DFT-r2SCAN run on HfIr3B4 (space group P6_3/m) finished: DOS at E_F = 0.29 per eV per atom
r2SCAN+rVV10 run on 4H(b)-TaSe2 finished: DOS at E_F = 0.44 per eV per atom
DFT-r2SCAN run on La6In5Sn (space group Immm) finished: DOS at E_F = 0.39 per eV per atom
DFT-r2SCAN run on SmMgTl (space group P-62m) finished: DOS at E_F = 0.10 per eV per atom
DFT-r2SCAN run on TiPd3Pt6 (space group P2_1/m) finished: DOS at E_F = 1.03 per eV per atom
DFT-r2SCAN run on Ti3Pd4Sn2 (space group P-3m1) finished: DOS at E_F = 0.44 per eV per atom
DFT-r2SCAN run on Ru7IrO16 (space group Immm) finished: DOS at E_F = 0.35 per eV per atom
DFT-r2SCAN run on Sc4Ru3Al (space group R-3m) finished: DOS at E_F = 0.49 per eV per atom
DFT-r2SCAN run on ZrCrSi2 (space group Pbam) finished: DOS at E_F = 0.43 per eV per atom
r2SCAN+rVV10 run on K2Ce2InS6 (space group C2/m) finished: DOS at E_F = 0.94 per eV per atom
DFT-r2SCAN run on NdAgAs2 (space group Pnma) finished: DOS at E_F = 0.12 per eV per atom
DFT-r2SCAN run on Ti3PdIn2 (space group P4/mmm) finished: DOS at E_F = 0.49 per eV per atom
DFT-r2SCAN run on PdTeS (space group C2/m) finished: DOS at E_F = 0.32 per eV per atom
DFT-r2SCAN run on MgZr5Ir6 (space group Immm) finished: DOS at E_F = 0.62 per eV per atom
r2SCAN+rVV10 run on BiTeSe4 (space group P2/m) finished: DOS at E_F = 0.50 per eV per atom
DFT-r2SCAN run on LaY3In4 (space group Pmma) finished: DOS at E_F = 0.49 per eV per atom